Computed values

| Crystal | Space group | Case | Functional | Density of states within about 0.2 eV of the Fermi energy [states/eV per atom] | Strain energy [meV/atom] | Mean biaxial stress (tension positive) [GPa] |
|---|---|---|---|---|---|---|
| SrAg4Zn | P-6m2 | +3% equibiaxial strain in (0001) | optB88-vdW | 0.413 | 10.01 | 2.337 |